{"formula": "reduced-density amorphous InGaZnO4 (ρ = 5.53 g cm⁻³)", "case": "24 In atoms, defect-free, quenched sample 3", "xc": "r2SCAN meta-GGA", "remark": "not checked against measurements; a learned potential made the glass", "standard deviation of per-atom In 1s binding-energy shifts in the initial-state approximation [eV]": 0.22, "minimum initial-state In 1s binding energy shift relative to the mean [eV]": -0.26, "maximum initial-state In 1s binding-energy shift relative to the mean over these atoms [eV]": 0.52}